interstitial H near the interface of Al2O3 on cation-terminated In0.5Ga0.5As(001), 5.1 Å into the amorphous Al2O3 from interface 1, the upper cation-terminated (001) face of In0.5Ga0.5As against Al2O3, bonded to 1 O at charge +1, bonded to 2 Al at charge -1; HISS (remark: one site in one model; one charge is only metastable; includes a wider rearrangement of the stack; the same calculation in HSE06 missed its lab check); thermodynamic charge transition level ε(+1/-1) referenced to the In0.5Ga0.5As valence band maximum: 2.39 eV